Simulation summary

rev-vdW-DF2 predicts that an ordered monolayer of the thiol C11H22S (R-SH → RS* + H*, R = undec-10-enyl, H* on a surface anion) on bare m-ZrO2(-111) surface (2-molecule cell, 4.51 molecules/nm²) (remark: this kind of calculation missed its lab check; protons moved, so the layer isn't quite the equation's product) has a d_SAM (top uncoated-surface atom to top adsorbate atom, excl. H) of 11.7 Å.
r²SCAN gives an SnS-type monolayer of Si2STe (Si and S above, Si and Te below) (in a form that is relaxed from a start with the two planes slid opposite ways, and the metals close together between the chalcogens, on the polar form's lattice) (remark: not checked against measurements; the gap closes away from the polar form, so it's sensitive to the k-mesh) a relative energy (polar phase set to zero) of -539.90 meV per 4-atom cell.